According to r²SCAN, Cs2BiNpO6 (Fm-3m) has a magnetic moment per atom of 0.0 μB per atom.
According to r²SCAN, CaNi2Ga3 (Cmcm) has a volume per atom of 16 Å3/atom.
According to r²SCAN+U+rVV10, WCl3 (C2/m, monoclinic) has a largest site-resolved magnetic moment of 1.89 μB, a saturation magnetization of 0.00 T and an energy by which FM order is favored over the best competing order of -43.2 meV per magnetic atom.
At the HSE06 level, Tl3Ge2F11 (P-1) shows a calculated bandgap of 5.8 eV.
According to r²SCAN, Re2Co3Si (P63/mmc, hexagonal) has a volume per atom of 11 Å3/atom.
At the r²SCAN+rVV10 level, LiAlGeSe4 (I-4, tetragonal) shows a magnetic moment per atom of 0.0 μB per atom.
At the r²SCAN level, LiMn2ZnN (P4/mmm) shows a ΔE_f of -0.4 eV/atom.
At the r²SCAN+U+rVV10 level, FeTiO3Br (Pmm2) shows a volume per atom of 15 Å3/atom.
At the GGA-PBE level, Ho2Au5 (P21/m, monoclinic) shows a volume per atom of 20 Å3/atom.
According to r²SCAN, Li4CoNiN2 (P6/mmm, hexagonal) has a density ρ of 3.34 g/cm³, a cohesive energy (E_coh) of 3.51 eV/atom and a N(E_F) of 0.21 per eV per atom.
According to r²SCAN, Sr2Bi2Ni3O12 (P312, trigonal) has a magnetic moment per atom of 0.0 μB per atom.
According to AFQMC on cohesion (with the RPA's size correction), CsTlAg2Se2 (P4mm, tetragonal) has an AFQMC cohesive energy of 2.89 eV/atom and a correlation share of E_coh of 53 %.
According to GGA-PBE, BaB2O3F2 (P31m, trigonal) has a ΔE_f of -2.9 eV/atom.
According to GGA-PBE, Rb2NaAlSb2 (Ibam, orthorhombic) has a calculated bandgap of 1.1 eV.
At the r²SCAN level, ZnBe2N2 (P63mc, hexagonal) shows a ΔE_f of -0.8 eV/atom.
At the r²SCAN level, Rb2La2Ti3O10 (I4/mmm) shows a rigidity modulus of 53 GPa and an E-modulus of 136 GPa.